Computed values

Au2Mg8Pd in Immm | PBEsol | mean density of states in a window of roughly ±0.4 eV centred on EF 0.340 states/eV per atom | G_Hill 24.78 GPa | Hill Young's modulus EH 65.89 GPa | Poisson's ratio (Voigt–Reuss–Hill average) 0.330 | longitudinal sound velocity vl (polycrystalline) 4.190 km s⁻¹ | transverse acoustic velocity vT in polycrystalline form 2.112 km s⁻¹
AgCl3K in C2/c, neutral Cl vacancy (VCl) (2-fold site), supercell size: 30 atoms | vdW-DF (remark: doubtful) | net spin magnetisation per cell 1 Bohr magnetons
cubic K3Bi in Fm-3m, Si substituting for Bi, 1 in 8 | r2SCAN+D4 | substitutional energy 3.13 eV
Co6Fe3LuY2 in R-3m | PBEsol | magnetization M 1.07 μB per atom
ordered GaAs0.5Sb0.5 in P1, Ge on the Sb site (GeSb) (site 3 of 4), site fraction 1/8 | HSE06 | theoretical width of the largest electronic gap close to EF 0.638 eV | theoretical energy gap between occupied and unoccupied states 0.000 eV; vs experimental value: undoped GaAs0.5Sb0.5 (alloy, F-43m): band gap = 0.81 eV
CoRh2Sn (100) in I4/mmm, 8.0-Å-thick slab | LDA | mean density of states in a window of roughly ±0.2 eV centred on EF 1.511 states/eV per atom | spin polarization around the Fermi energy -52.64 % | maximum local spin moment 1.783 Bohr magnetons
O3SnSr in Imma, Ce on the Sr site (CeSr), dopant: Ce, 25% | PBEsol (remark: doubtful) | mean dopant–neighbour distance over the 5 closest atoms 2.446 Å
NbPd8, (100)-oriented film, thickness ≈ 8 Å, indexed as {110} in the underlying cubic cell, Ag substituted for the outermost Pd | HSE06 | E_vac − EF 4.27 eV
Pb3CdSeTe3 in Cm, (010) surface, 11.0 Å film | BEEF-vdW (remark: doubtful: it includes the strain energy of another functional's geometry) | specific surface energy 0.35 J/m^2
AuGaZr4 in P4/mcc, neutral Zr vacancy (VZr), 24-atom supercell, elemental reference states | HSE06 (remark: doubtful: it includes the strain energy of another functional's geometry) | formation energy 2.92 eV
Mg2Pd4Sc3 in P-3m1 | SevenNet-l3i5 (machine-learned potential) | ΔHf -0.73 eV/atom
Ag2BeS4Sn (100) in I-42m, 13.1-Å-thick slab | PBEsol | theoretical energy gap 0.74 eV